When Ge on Si's site near the interface of SiO2 on Si(001) (model 3) (1.6 Å into the amorphous SiO2 from interface 2, at a site bonded to 4 O) is calculated with HISS (remark: one site in one model; shallow levels aren't counted), the charge state stable for all Fermi levels in the Si band gap is 0.00 e.